DFT results

Formula, System, Functional, Remark, Result
gaseous MoCl, name: molybdenum monochloride, ωB97X-D3(BJ), -, Mo-Cl distance 2.291 Å
intermediate in the gas-phase ligand-exchange reaction MoOCl₄ + AlH₃ → MoH(O)Cl₃ + AlH₂Cl, "singlet, with both the old and the new bonds", ωB97X-V, -, Mo-Cl distance (bond that the reaction breaks) 2.68 Å; Mo-Cl Mayer bond order (bond that the reaction breaks) 0.50; Al-H distance (bond that the reaction breaks) 1.84 Å; Al-H Mayer bond order (bond that the reaction breaks) 0.24; Mo-H distance (bond that the reaction forms) 1.75 Å; Mo-H Mayer bond order (bond that the reaction forms) 0.67
transition state of the gas-phase reaction MoOCl4 + SiH(OSiH3)3 → MoO(Si(OSiH3)3)Cl3 + HCl, singlet path; second reactant: a molecular model of a hydride; surface modeled: silica, ωB97X-V, -, Mo-Cl distance (breaking bond) 2.75 Å; Mo-Cl Mayer bond order (breaking bond) 0.53; H-Si distance (breaking bond) 1.77 Å; H-Si Mayer bond order (breaking bond) 0.24; Mo-Si distance (forming bond) 2.89 Å; Mo-Si Mayer bond order (forming bond) 0.53
exit-channel complex of the gas-phase MoOCl₄ + Zn(C₂H₅)₂ → MoO(C₂H₅)Cl₃ + Zn(C₂H₅)Cl ligand exchange, singlet, ωB97X-V, -, Mo-Cl distance (bond that the reaction breaks) 2.71 Å; Mo-Cl Mayer bond order (bond that the reaction breaks) 0.51; Zn-C distance (bond that the reaction breaks) 4.21 Å; Zn-C Mayer bond order (bond that the reaction breaks) 0.00; Mo-C distance (bond that the reaction forms) 2.08 Å; Mo-C Mayer bond order (bond that the reaction forms) 1.10
gas-phase reaction MoCl5 + Si(NH2)3 → MoCl4 + SiCl(NH2)3, "second reactant: a molecular model of a K centre, which is a threefold Si with an unpaired electron; surface modeled: silicon nitride", ωB97X-D3(BJ), -, Mo-Cl distance (reacting bond in the first reactant) 2.28 Å; Mo-Cl Mayer bond order (reacting bond in the first reactant) 1.13; Hirshfeld charge on the Mo in the first reactant 0.65 e
gaseous MoCl3, name: molybdenum trichloride, ωB97X-D3(BJ), -, Mo-Cl distance (center to ligand) 2.236 Å; Cl-Mo-Cl angle 120 degrees
MoOCl₄ + Si(NH₂)(OSiH₃)₃ → MoO(NH₂)Cl₃ + SiCl(OSiH₃)₃ transition state (gas phase), singlet path; second reactant: a molecular model of an amino group on oxide; surface modeled: silicon oxynitride, ωB97X-D3(BJ), -, Mo-Cl distance (breaking bond) 2.64 Å; Mo-Cl Mayer bond order (breaking bond) 0.52; Si-N distance (breaking bond) 1.92 Å; Si-N Mayer bond order (breaking bond) 0.85; Mo-N distance (forming bond) 2.14 Å; Mo-N Mayer bond order (forming bond) 0.68
prereaction complex for MoCl₅(g) + Si(CH₃)(OSiH₃)₃(g) → Mo(CH₃)Cl₄(g) + SiCl(OSiH₃)₃(g), doublet; second reactant: a molecular model of a methyl; surface modeled: a low-k organosilicate, ωB97X-D3(BJ), -, Mo-Cl distance (bond that the reaction breaks) 2.32 Å; Mo-Cl Mayer bond order (bond that the reaction breaks) 1.03; Si-C distance (bond that the reaction breaks) 1.84 Å; Si-C Mayer bond order (bond that the reaction breaks) 1.27; Mo-C distance (bond that the reaction forms) 4.38 Å; Mo-C Mayer bond order (bond that the reaction forms) 0.00
gas-phase reaction MoOCl4 + Si(OCH3)(OSiH3)3 → MoO(CH3O)Cl3 + SiCl(OSiH3)3, second reactant: a molecular model of a methoxy group; surface modeled: silica, ωB97X-D3(BJ), -, Mo-Cl distance (reacting bond in the first reactant) 2.27 Å; Mo-Cl Mayer bond order (reacting bond in the first reactant) 1.09; Hirshfeld charge on the Mo in the first reactant 0.82 e; Si-O distance (reacting bond in the second reactant) 1.62 Å; Si-O Mayer bond order (reacting bond in the second reactant) 1.24; Hirshfeld charge on the Si at the reaction site in the second reactant 0.6 e
transition state for MoCl₅ + Si(NH₂)₄ → Mo(NHSi(NH₂)₃)Cl₄ + HCl in the gas phase, doublet path; second reactant: a molecular model of an amino group; surface modeled: silicon nitride, ωB97X-V, "another of the model's groups binds in the highest saddle, which may lie too low", Mo-Cl distance (breaking bond) 3.42 Å; Mo-Cl Mayer bond order (breaking bond) 0.27; H-N distance (breaking bond) 1.11 Å; H-N Mayer bond order (breaking bond) 0.63; Mo-N distance (forming bond) 2.13 Å; Mo-N Mayer bond order (forming bond) 0.74
the product complex of the gas-phase abstraction MoOCl3 + H → MoOCl2 + HCl, triplet, ωB97X-D3(BJ), -, Mo-Cl distance (bond that the reaction breaks) 2.69 Å; Mo-Cl Mayer bond order (bond that the reaction breaks) 0.35; H-Cl distance (bond that the reaction forms) 1.29 Å; H-Cl Mayer bond order (bond that the reaction forms) 0.93
abstraction transition state of MoCl₅(g) + H(g) → MoCl₄(g) + HCl(g), triplet path, ωB97X-D3(BJ), -, Mo-Cl distance (breaking bond) 2.29 Å; Mo-Cl Mayer bond order (breaking bond) 1.08; H-Cl distance (forming bond) 2.38 Å; H-Cl Mayer bond order (forming bond) 0.05